Ba3CdNb2O9 in P-3m1 by r²SCAN => shear modulus μ 71 GPa, Young's modulus 182 GPa
ReAl₆ in #63 by r²SCAN => shear modulus μ 79 GPa, Young's modulus 195 GPa
Ba₃Ir₄In₄ in #217 by r²SCAN => shear modulus μ 34 GPa, Young's modulus 90 GPa
Y₅AsTe₄ in #166 by r²SCAN+rVV10 => shear modulus μ 34 GPa, Young's modulus 87 GPa
δ-yttrium(III) sulfide by r²SCAN => shear modulus μ 34 GPa, Young's modulus 87 GPa
Mg₂CdZn₂Se₅ in #44 by r²SCAN => shear modulus μ 21 GPa, Young's modulus 56 GPa
cubic zirconium dioxide in #225 by r²SCAN => shear modulus μ 116 GPa, Young's modulus 302 GPa; vs experiment: Young's modulus 210 GPa (cubic); ZrO2 (monoclinic, P21/c): shear modulus 96 GPa (polycrystal, 298 K)
Bi12NiIn3O28 in P1 by r²SCAN => shear modulus μ 46 GPa, Young's modulus 119 GPa
Sc₃SnC in #221 by r²SCAN => shear modulus μ 88 GPa, Young's modulus 208 GPa
GdSn₃ in #221 by r²SCAN => shear modulus μ 20 GPa, Young's modulus 54 GPa
magnesium hexafluorogermanate in #148 by r²SCAN+rVV10 => shear modulus μ 43 GPa, Young's modulus 93 GPa
Hg₈Cd₁₅PdSe₁₆S₈ in #1 by r²SCAN+rVV10 => shear modulus μ 13 GPa, Young's modulus 37 GPa
AlZr₆N₄ in #194 by r²SCAN => shear modulus μ 118 GPa, Young's modulus 293 GPa
Mg6Cd2O in Fm-3m by r²SCAN+rVV10 => shear modulus μ 24 GPa, Young's modulus 64 GPa
TmSc(BO₃)₂ in #148 by r²SCAN => shear modulus μ 76 GPa, Young's modulus 199 GPa
V₂Al₅Ge₅ in #63 by r²SCAN => shear modulus μ 73 GPa, Young's modulus 177 GPa
half-Heusler TmNiSb by r²SCAN => shear modulus μ 68 GPa, Young's modulus 167 GPa
FeCo5 in Cmmm by r²SCAN+rVV10 => shear modulus μ 82 GPa, Young's modulus 218 GPa
CaHg₃ in #194 by r²SCAN+rVV10 => shear modulus μ 13 GPa, Young's modulus 37 GPa
Hf₇N₈ in #2 by r²SCAN => shear modulus μ 170 GPa, Young's modulus 415 GPa
Nd₂AlGe₆ in #12 by r²SCAN => shear modulus μ 46 GPa, Young's modulus 115 GPa
Fe4Co in C2/m by r²SCAN => shear modulus μ 86 GPa, Young's modulus 223 GPa
SrSn₃S₄ in #6 by r²SCAN+rVV10 => shear modulus μ 25 GPa, Young's modulus 62 GPa
YInTe₃ in #12 by r²SCAN+rVV10 => shear modulus μ 14 GPa, Young's modulus 38 GPa